[DFT-PBEsol] Mg2ScZn (space group P4mm), (110) surface, 4.4 Å film: γ_surf = 0.97 J m⁻²